Simulation summary

[r²SCAN] ScAu3Zn2 (P-3m1): states at Fermi level with spin-orbit coupling = 0.35 per eV per atom
[r²SCAN] Sc7Sn3C2 (Cmmm, #65): states at Fermi level with spin-orbit coupling = 0.42 per eV per atom
[r²SCAN] Sc2RhIrGa4 (Amm2, #38): states at Fermi level with spin-orbit coupling = 0.55 per eV per atom
[r²SCAN] Sc5ZrIr6 (Immm, #71): states at Fermi level with spin-orbit coupling = 0.55 per eV per atom, cohesive energy with spin-orbit coupling = 6.39 eV/atom
[r²SCAN] Sr2Pd4AuSn3 (P-4m2, #115): states at Fermi level with spin-orbit coupling = 0.46 per eV per atom
[r2SCAN+rVV10] Rb3Pa2USe6 (C2/m, #12): states at Fermi level with spin-orbit coupling = 0.67 per eV per atom
[r²SCAN] TiPt5Si (P4/mmm): states at Fermi level with spin-orbit coupling = 0.20 per eV per atom, cohesive energy with spin-orbit coupling = 5.87 eV/atom
[r²SCAN] Ni12AlSn3 (P4/mmm, #123): states at Fermi level with spin-orbit coupling = 0.50 per eV per atom
[r²SCAN] Pt4Cu5Ag (Pmmm, #47): states at Fermi level with spin-orbit coupling = 0.58 per eV per atom
[r²SCAN] Sc2PtCu2AuAl2 (P-4m2, #115): states at Fermi level with spin-orbit coupling = 0.47 per eV per atom
[r²SCAN] Sc4SiTe (C2/c, #15): states at Fermi level with spin-orbit coupling = 0.54 per eV per atom
[r²SCAN] Mg3Rh2PtZn3 (P-62m, #189): states at Fermi level with spin-orbit coupling = 0.33 per eV per atom, cohesive energy with spin-orbit coupling = 3.23 eV/atom
[r²SCAN] VPd2Au6 (C2/m, #12): states at Fermi level with spin-orbit coupling = 0.41 per eV per atom
[r2SCAN+rVV10] LaIn3Bi2 (C2/c, #15): states at Fermi level with spin-orbit coupling = 0.49 per eV per atom
[r²SCAN] La2AuGa3 (Pmm2, #25): states at Fermi level with spin-orbit coupling = 0.64 per eV per atom
[r²SCAN] V2W3Mo4 (P-3m1, #164): states at Fermi level with spin-orbit coupling = 0.47 per eV per atom
[r²SCAN] Y3RhAu2Zn3 (P-62m): states at Fermi level with spin-orbit coupling = 0.75 per eV per atom
[r2SCAN+U] Bi5Cu2O12 (C2/m, #12): states at Fermi level with spin-orbit coupling = 0.21 per eV per atom
[r²SCAN] Mg3HfNi4 (P4/mmm, #123): states at Fermi level with spin-orbit coupling = 0.42 per eV per atom, cohesive energy with spin-orbit coupling = 3.87 eV/atom
[r2SCAN+rVV10] La4AsTeSe2 (P2/m, #10): states at Fermi level with spin-orbit coupling = 0.46 per eV per atom
[r²SCAN] Ca3Au4Zn7 (C2/m, #12): states at Fermi level with spin-orbit coupling = 0.38 per eV per atom
[r²SCAN] Mg3SnN (Pm-3m, #221): states at Fermi level with spin-orbit coupling = 0.58 per eV per atom
[r²SCAN] SrPt3In6 (P21/m, #11): states at Fermi level with spin-orbit coupling = 0.42 per eV per atom
[r²SCAN] MnCu2Au5 (Pbam, #55): states at Fermi level with spin-orbit coupling = 0.30 per eV per atom